{"compound": "Li₂ThTl₂S₄", "space_group": "#12", "system": "neutral Tlᵢ, relative to the pure elements, supercell of 36 atoms", "method": "r2SCAN+SOC", "remark": "doubtful: it includes the strain energy of another functional's geometry", "defect formation energy [eV]": 1.44}
{"compound": "Ba₂Pt₄Ga₃Sb", "space_group": "#21", "system": "neutral V_{Ga} (4-fold site), relative to the pure elements, supercell of 30 atoms", "method": "r2SCAN", "defect formation energy [eV]": 0.98}
{"compound": "GaAl6BN8", "space_group": "F-43m", "system": "neutral Ga interstitial, 32-atom cell, from the pure elements", "method": "LDA", "remark": "doubtful: it includes the strain energy of another functional's geometry", "defect formation energy [eV]": 4.88}
{"compound": "ordered In₀.₅Ga₀.₅P₀.₇₅As₀.₂₅", "space_group": "#6", "system": "neutral Ga_{P} (site 3 of 6), relative to the pure elements, supercell of 32 atoms", "method": "LDA", "remark": "doubtful: it includes the strain energy of another functional's geometry", "defect formation energy [eV]": 1.81}
{"compound": "VMo₂", "space_group": "#63", "system": "neutral Vac_{V}, 36-atom host supercell, Mo-rich regime", "method": "r2SCAN+SOC", "remark": "doubtful: it includes the strain energy of another functional's geometry", "defect formation energy [eV]": 3.58}
{"compound": "CaPdNi₃B", "space_group": "#191", "system": "neutral Ca_{Ni}, relative to the pure elements, supercell of 36 atoms", "method": "r2SCAN", "defect formation energy [eV]": 2.22}
{"compound": "FePt₁₂In₃", "space_group": "#123", "system": "neutral V_{Pt} (site 1 of 5), relative to the pure elements, supercell of 32 atoms", "method": "r2SCAN", "defect formation energy [eV]": 1.63}
{"compound": "TiRhPdCu", "space_group": "Pmmm", "system": "neutral Ti vacancy, 32-atom cell, from the pure elements", "method": "PBEsol", "defect formation energy [eV]": 3.27}
{"compound": "ordered In₀.₅Al₀.₅S", "space_group": "#62", "system": "neutral V_{S} (3-fold site), relative to the pure elements, supercell of 32 atoms", "method": "r2SCAN+rVV10", "defect formation energy [eV]": 4.15}
{"compound": "CsCl-type YIn", "system": "neutral V_{In}, 32-atom host supercell, Y-rich regime", "method": "HSE06", "remark": "doubtful: it includes the strain energy of another functional's geometry", "defect formation energy [eV]": 0.03}
{"compound": "Ca₂Ir₃Si", "space_group": "#166", "system": "neutral Ir_{Si}, relative to the pure elements, supercell of 24 atoms", "method": "r2SCAN", "defect formation energy [eV]": 1.13}
{"compound": "Ta₅RhPt₄", "space_group": "#123", "system": "neutral Pt_{Rh}, relative to the pure elements, supercell of 40 atoms", "method": "PET-OMAD-S (machine-learned potential)", "defect formation energy [eV]": -0.46}
{"compound": "ZrPtS₃Te", "space_group": "#156", "system": "neutral V_{Te}, relative to the pure elements, supercell of 24 atoms", "method": "PET-OMat-S (machine-learned potential)", "remark": "doubtful: it includes the strain energy of another functional's geometry", "defect formation energy [eV]": 1.27}
{"compound": "ScSbTe", "space_group": "I4/mmm", "system": "neutral N interstitial, 30-atom cell, from the pure elements", "method": "HSE06", "remark": "doubtful: it includes the strain energy of another functional's geometry", "defect formation energy [eV]": 1.84}
{"compound": "Mg2Ga5", "space_group": "I4/mmm", "system": "neutral Mg-on-Ga antisite (9-fold site), 28-atom cell, Ga-rich", "method": "HSE06", "remark": "doubtful: it includes the strain energy of another functional's geometry", "defect formation energy [eV]": 0.49}
{"compound": "InGa₆P₂As₅", "space_group": "#8", "system": "neutral As_{Ga} (site 1 of 6), relative to the pure elements, supercell of 28 atoms", "method": "mBEEF", "remark": "doubtful: it includes the strain energy of another functional's geometry", "defect formation energy [eV]": 2.39}
{"compound": "Nb₄AlC₂As", "space_group": "#187", "system": "neutral Alᵢ, relative to the pure elements, supercell of 32 atoms", "method": "SG4", "defect formation energy [eV]": 1.21}
{"compound": "MoRh₂Zn", "space_group": "#123", "system": "neutral Zn_{Mo}, relative to the pure elements, supercell of 32 atoms", "method": "BLYP", "remark": "doubtful: it includes the strain energy of another functional's geometry", "defect formation energy [eV]": -0.27}
{"compound": "Y₂ScZn", "space_group": "#99", "system": "neutral Cᵢ, relative to the pure elements, supercell of 32 atoms", "method": "LDA", "remark": "doubtful: it includes the strain energy of another functional's geometry", "defect formation energy [eV]": -1.07}
{"compound": "Pt₃TeS₅", "system": "neutral V_{Pt} (next to 5 S and 1 Te) in a sheet, relative to the pure elements, supercell of 27 atoms", "method": "HSE06", "defect formation energy [eV]": 2.86}
{"compound": "Y₈SbTe₄Se₃", "space_group": "#166", "system": "neutral Cᵢ, relative to the pure elements, supercell of 32 atoms", "method": "HSE06", "remark": "doubtful: it includes the strain energy of another functional's geometry", "defect formation energy [eV]": 1.84}
{"compound": "MgLaRh₄", "space_group": "#216", "system": "neutral V_{La}, relative to the pure elements, supercell of 24 atoms", "method": "HSE06", "remark": "doubtful: it includes the strain energy of another functional's geometry", "defect formation energy [eV]": 3.95}
{"compound": "Ti₃V₂CN₄", "space_group": "#107", "system": "neutral Vac_{V} (next to 6 N), relative to the pure elements, supercell of 50 atoms", "method": "r2SCAN", "defect formation energy [eV]": 1.31}
{"compound": "Ge₆Si₅C", "space_group": "#6", "system": "neutral Si_{Ge} (site 5 of 6), relative to the pure elements, supercell of 72 atoms", "method": "PBEsol", "defect formation energy [eV]": -0.07}